Computed values

compound; symmetry; theory; net moment [μB per atom]
orthorhombic AgScV2Te4; Pmna, No. 53; r2SCAN; 0.0